the gas-phase adduct of WBr₅ with SiH₃N(CH₃)₂ preceding ligand exchange to W(N(CH₃)₂)Br₄ and SiH₃Br (doublet spin state) was studied in PW6B95-D3(BJ)//ωB97X-D3(BJ) (remark: not checked against measurements; strong spin-orbit coupling is left out), where its H − H(separated reactants) at 298 K equals -69.0 kJ mol⁻¹. An O atom (bonded to 3 Ga; 2.41 Å from the defect) at an O vacancy holding one H (charge -1; as H on metal; the missing O was bonded to 3 Ga; nearest metals Ga at 1.5 Å, Ga at 1.5 Å, Ga at 1.8 Å, Ga at 3.3 Å and Ga at 3.5 Å) in amorphous gallium zinc oxide with an atomic Ga:Zn ratio of 5:1 was studied in r²SCAN (remark: such values missed their lab check; a learned potential made the glass; metals trap two of the electrons), where its ¹⁷O NMR quadrupolar coupling parameter C_Q equals 6.23 MHz and its EFG asymmetry parameter η equals 0.15. The etch step *Ru + *Cl → RuCl(g) (the Ru is an adatom, and takes Cl from the terrace) on RuAl(110) with 1.0 Cl per nm² on the terrace (lateral cell area of 1.00 nm²) was studied in r2SCAN+rVV10 (remark: not checked against measurements; r2SCAN+rVV10's magnetism here may be an artefact; the open-shell product is less sure), where its ΔE to the separated products equals 5.23 eV. Within PBEsol on HSE06 geometries, a Na-for-Zn substitution neighboring a N-for-O substitution in wurtzite zinc oxide [P6₃mc, No. 186] (charge +2, spin 1, about C1 symmetry, nucleus: Na with 3 O at 2.13 to 2.21 Å and 1 N at 2.77 Å, part of the defect, 2.77 Å from the atom with the most spin) is found to have a C_Q(²³Na) of -6.09 MHz and a net unpaired spin inside the atomic Voronoi polyhedron of 0.010 electrons. The band of the antisymmetric deformation of CH3 bonded to Si (4 modes per cell) at the reacting site after the step O-H* + O-SiMe2(NMe2)* → (O)2SiMe2* + HNMe2 (earlier: SiMe2(NMe2)2 binds at O-H and loses NMe2 as HNMe2) on a-InGaZnO₄ surface at a coverage of 6.9 OH/nm² (lateral cell size 1.2 nm²) was studied in GGA-PBEsol (remark: not checked against measurements; one small patch, and a learned potential made the glass; the product may have lower forms), where its infrared intensity per cell for polarization perpendicular to the surface equals 2.5 km/mol. Within PBEsol + non-self-consistent spin-orbit coupling on rescaled r2SCAN geometries, a freestanding [10-10]-oriented nanowire, 0.44 nm in diameter, of trigonal Pd₂Al₃ [P-3m1, No. 164] (periodic Al₄Pd₃ cell of 7 atoms, current parallel to the wire, at 300 K) (remark: not checked against measurements; partly reconstructed from the ideal cut; very sensitive to the Fermi level; run without spin, though it may be magnetic) is found to have a ballistic conductance at E − E_F = -0.2 eV of 0.999 G₀, a ballistic conductance at E − E_F = -0.1 eV of 0.987 G₀, a ballistic conductance at E − E_F = +0.1 eV of 1.91 G₀ and a ballistic conductance at E − E_F = +0.2 eV of 1.45 G₀. Within r²SCAN, an O atom (bonded to 1 In, 1 Ga and 1 Zn; 2.98 Å from the defect) at an O vacancy with one H 2.1 Å away (charge -1; as H on metal; the missing O was bonded to 1 Ga and 3 Zn; the metals nearest to the vacant site are Ga at 1.5 Å, Zn at 1.7 Å, Zn at 1.8 Å, Zn at 2.0 Å and Zn at 3.3 Å) in amorphous InGaZnO_x (In/Ga/Zn molar ratio 1/1/2) (remark: not checked against measurements; a learned potential made the glass; it may ionize in a larger cell; metals trap two of the electrons, and in HSE06 such forms are almost never as stable as charge +1; without the cell's charged background, about 0.2 eV higher per unit of positive charge; with the core hole its sign may differ) is found to have an initial-state oxygen 1s core-electron binding energy minus its mean value in the film without defects of -0.11 eV and an initial-state oxygen 1s core-electron binding energy minus that of the same atom without the defect of -0.02 eV. A Zn atom (bonded to 4 O at 1.90 to 2.14 Å) in amorphous Ga-Zn oxide (Ga:Zn = 2:1) (defect-free, quenched sample 5) was studied in r2SCAN with semicore states (remark: such values missed their lab check; a learned potential made the glass), where its ⁶⁷Zn quadrupolar coupling constant C_Q equals 29.9 MHz. Within r2SCAN+rVV10, an F atom (in F3S, which has no bond to the surface; bonded to S; F-S 1.57 Å; one of 2 alike) of reacted SF6 (split into F3S (with no bond to the surface) and 3 × F (on Ga)) on clean (110)-oriented GaAs surface (surface concentration Γ = 0.74 nm⁻²) (remark: other products may be lower) is found to have a perpendicular height above the outermost heavy atom of the adsorbate-free substrate of 1.8 Å. The etch step (*N)(*O)2SiF + HF(g) → (*O)2SiF2 + *NH (HF breaking the Si-N back bond) on amorphous Si₂N₂O surface bearing 1.7 NH₂ groups, 3.4 OH groups and 3.4 NH groups per square nanometer (Si with F at 1.59 Å, O at 1.62 and 1.62 Å and N at 1.70 Å in the initial state, 1.70 Å bond ruptured, 1.18 nm² per cell) was studied in r2SCAN+rVV10 (remark: this method missed its lab check on barriers; its edge-sharing tetrahedra may be unusually reactive; one patch of a glass that a learned potential made; one site of one small amorphous model; the surface is metastable, as it has a lower form), where its ΔE‡ relative to the adsorbed reactants equals 1.47 eV, its transition state energy E_TS referenced to the free reactants equals 0.64 eV and its activation energy E_a of the reverse reaction from an intermediate equals 1.49 eV. a shorted capacitor of wurtzite Al0.67Sc0.33N (0001) on Al(111) and under Ru(0001) (8 cation planes thick, ordered alloy with zigzag chains of the rarer cation, fcc Al and hcp Ru strained to fit the film, abrupt single-domain model, polarized toward the top interface) was studied in PBEsol on r2SCAN+rVV10 geometries (remark: not checked against measurements; an electrode reconstructed), where its through-thickness electric field in the film (positive along P, negative against it) equals 4.0 MV/cm. Within rev-vdW-DF2, the reaction Rh(MeCp)(chd)(g) + 3/2 O3(g) → Rh(s) + cyclo[C(CH2)CHCHCHCH](g) + C6H6(g) + 3/2 O2(g) + 3/2 H2O(g) (chd: 1,3-cyclohexadiene) (remark: this method missed its lab check, putting depositions too far uphill) is found to have a ΔE_elec of reaction of -4.48 eV, a thermodynamic driving force as ΔG of reaction at 200 °C, each gas at 1 bar of -6.41 eV, a thermodynamic driving force as ΔG of reaction at 300 °C, each gas at 1 bar of -6.80 eV and a thermodynamic driving force as ΔG of reaction at 400 °C, each gas at 1 bar of -7.18 eV. Within optB88-vdW//rev-vdW-DF2, CH₃CH₂OH(ad) → CH₃CHOH(ad) + H(ad) on Cp/Ir(111) (Cp precoverage 1.9 × 10¹⁴ cm⁻²) (simulation cell of 1.61 nm² in the surface plane) (remark: not checked against measurements; the layer has a lower arrangement that the search missed) is found to have a ΔE_r (each adsorbed species calculated separately) of -0.16 eV. the aqueous conversion of [MoO₄]²⁻ to [MoO₃(C₇H₄O₃)(H₂O)]²⁻ by uptake of one neutral C₇H₆O₃ molecule (ligand, in any protonation state: salicylate) was studied in ωB97M-V/SMD//B3LYP-D4 with no outer waters (remark: not checked against measurements, and ωB97M-V/SMD's mean absolute error on binding constants is 9.3 log units), where its decimal logarithm of the equilibrium constant K at 25 °C equals 0.0 and its standard-state reaction Gibbs free energy (25 °C) equals 0.0 kJ mol⁻¹. A C atom (bonded to 3 H and O) of intact adsorbed Hf(MeCp)2Me(OMe) on bare Mo(110) (coverage 0.65 per nm²) was studied in r2SCAN on r2SCAN+rVV10 geometries (remark: partly dissociated, with a bond stretched by over 18%; at best metastable, as a reacted form is lower), where its Bader charge on C in the ground state equals 0.48 e, its Bader charge on core-ionised C, counting the hole's positive charge equals -0.60 e and its Bader electrons gained by the adsorbate upon core-hole creation (overestimates the charge transfer) equals 0.59. Within rev-vdW-DF2 on r2SCAN+rVV10 geometries, one Kr atom in Sc₂O₃ (amorphous) (at one cell's bottleneck, in a ring of 5 Sc and 5 O atoms, centred 1.29 Å from the nearest atom of the undisturbed glass, closest contact Kr to O 2.54 Å) (remark: not checked against measurements; a learned potential made the glass; bonds of the glass change; a lower path may be missing) is found to have an E_TS − E_gas for permeation (TS: highest point of the easiest path through the glass, gas: free-gas reference state) of 5.80 eV and a migration barrier from the lowest-energy site to the highest saddle point on the most favorable path through the glass of 2.88 eV.